Calculated properties

According to HSE06@PBE, the neutral S vacancy (site 3 of 7) in triclinic Hf$_{2}$Pt$_{2}$S$_{7}$Se [No. 1] (24-atom cell) has a computed maximum gap around the Fermi energy of 1.163 eV and a computed highest occupied to lowest unoccupied eigenvalue gap of 1.163 eV.